Task: estimate the HSE06 hybrid DFT result for Lu₂C₃N₆ (R32).
Answer: theoretical band gap 4.97 eV

Q: What does DFT (PBEsol) give for a Hf₂MoPtSi₂(110) slab (Pmc2₁) (10.1 Å thick layer)?
A: The work function is 4.72 eV.

Task: estimate the DFT (PBEsol) result for a neutral Sc-on-Ga antisite defect (Sc_Ga) (10-fold site) in ScPt₂Ga₇ (I4/mmm) (30 atoms/cell).
Answer: density of states within about 0.4 eV of the Fermi level 0.288 states/eV per atom

Task: estimate the SevenNet-0 (machine-learned potential) result for TaO2 (I41/a).
Answer: volume 11.9 Å³/atom

Q: What does PET-OMat-S (machine-learned potential) give for an Ag₂HgSiSeTe₃(010) slab (Cm) (13.1 Å thick layer)?
A: The surface energy is 0.24 J/m2.

Q: What does DFT-LDA give for a neutral Zr-on-Pt antisite defect (Zr_Pt) in Zr₂PtGa₃ (P6₃/mmc) (36 atoms/cell)?
A: The density of states within about 0.4 eV of the Fermi level is 0.796 states/eV per atom.

Task: estimate the MS-B86bl result for an Ir₂Pt(100) slab (I4/mmm) (8.2 Å thick layer).
Answer: density of states within about 0.2 eV of the Fermi level 1.288 states/eV per atom

Q: What does HSEsol give for the (110) surface of NaAlF4 (Cmcm) (10.6 Å film)?
A: The electron affinity is 1.35 eV.

Task: estimate the r2SCAN meta-GGA result for a neutral Ir vacancy (4-fold site) in Y2Ir3PtSi4 (P-4m2) (30-atom cell, from the pure elements).
Answer: formation energy 2.11 eV

Q: What does DFT (PBEsol) give for a neutral Rh monovacancy (V_Rh) in RhNiCu₂ (R3̄m) (36 atoms/cell)?
A: The density of states within about 0.4 eV of the Fermi level is 1.166 states/eV per atom, the spin polarisation near the Fermi level is -16.99 % and the largest spin moment on one atom is 0.349 μB.

Task: estimate the SCAN0 result for Sn₄PtS₂Se₈ (P3m1).
Answer: theoretical widest gap near the Fermi level 1.506 eV and theoretical gap between filled and empty levels 1.506 eV

Task: estimate the DFT-LDA result for a neutral Mg-on-Y antisite defect (Mg_Y) in Mg₅Y (R32) (in the magnesium-rich limit, using a cell of 24 atoms) (remark: doubtful: it includes the strain energy of another functional's geometry).
Answer: formation energy 0.05 eV

Task: estimate the r2SCAN meta-GGA result for the (010) surface of La6Te3SeS2 (C2/m) (12.9 Å film).
Answer: density of states within about 0.2 eV of the Fermi level 0.569 states/eV per atom

Q: What does BEEF-vdW give for a Fr₃Bi(110) slab (Fm3̄m) (6.6 Å thick layer)?
A: The work function is 2.38 eV.

Task: estimate the TASK result for a Fe dopant on a Ge site (Fe_Ge) in NaGaGeS₄ (I4̄) (1/4 substitution).
Answer: net spin moment of the cell 4 μB and largest spin moment on one atom 3.376 μB

Q: What does HSE06 hybrid DFT give for K₂Rh₂SeS₃ (Cm)?
A: The shear modulus (Hill average) is 38.05 GPa, the Young's modulus (Hill average) is 96.36 GPa, the energy of mixing from KRhSe2 and KRhS2 in the P-3m1 structure is 8.508 meV/atom, the Poisson's ratio (Hill average) is 0.266, the longitudinal speed of sound in a polycrystal is 5.102 km/s and the transverse speed of sound in a polycrystal is 2.880 km/s.